HSE06 hybrid DFT predicts that the complex formed by tantalum replacing zirconium and gallium replacing zirconium in monoclinic zirconium(IV) oxide (charge -1, spin 1/2, about C1 symmetry, nucleus: Zr with 7 O at 2.06 to 2.33 Å, 3.27 Å from the atom with the most spin) (remark: hardly checked against measurements for such a metal; the isotropic part is numerically unsure by about 3 MHz; the isotropic part lacks core polarization) has an A(⁹¹Zr) principal value (smallest in magnitude) of 9.09 MHz, a ⁹¹Zr principal hyperfine coupling constant of intermediate magnitude of 12.1 MHz and a zirconium-91 principal hyperfine coupling (largest in magnitude) of 15.7 MHz.
HSE06 hybrid DFT gives tungsten replacing hafnium in hafnium zirconate [Pc] (polar orthorhombic phase, Hf and Zr in alternate (001) planes, charge -1, spin 3/2, about C1 symmetry, nucleus: Zr with 7 O at 2.05 to 2.24 Å, 3.41 Å from the atom with the most spin) (remark: hardly checked against measurements for such a metal; the isotropic part is numerically unsure by about 3 MHz; the isotropic part lacks core polarization) an A(⁹¹Zr) principal value (smallest in magnitude) of -4.91 MHz, a ⁹¹Zr principal hyperfine coupling constant of intermediate magnitude of -5.52 MHz and a zirconium-91 principal hyperfine coupling (largest in magnitude) of -5.90 MHz.
HSE06 hybrid DFT gives the complex formed by zirconium replacing hafnium and nitrogen replacing oxygen in o-hafnium(IV) oxide [Pca2$_1$] (charge 0, spin 1/2, on the O site with 3 Hf at a mean 2.10 Å, about C1 symmetry, nucleus: Zr with 6 O at 2.04 to 2.24 Å and 1 N at 2.19 Å, part of the defect, 2.19 Å from the atom with the most spin) (remark: the isotropic part is numerically unsure by about 3 MHz; the electron may be partly the host's own; the isotropic part lacks core polarization) an A(⁹¹Zr) principal value (smallest in magnitude) of 7.57 MHz, a ⁹¹Zr principal hyperfine coupling constant of intermediate magnitude of 9.30 MHz and a zirconium-91 principal hyperfine coupling (largest in magnitude) of 10.4 MHz.
HSE06 hybrid DFT gives the complex formed by nitrogen replacing oxygen and aluminum replacing silicon in zircon-type ZrSiO$_4$ (charge +3, spin 1/2, about C1 symmetry, nucleus: Zr with 8 O at 2.02 to 2.44 Å, 3.31 Å from the atom with the most spin) (remark: the isotropic part is numerically unsure by about 3 MHz; the isotropic part lacks core polarization) an A(⁹¹Zr) principal value (smallest in magnitude) of -10.4 MHz, a ⁹¹Zr principal hyperfine coupling constant of intermediate magnitude of -10.7 MHz and a zirconium-91 principal hyperfine coupling (largest in magnitude) of -20.1 MHz.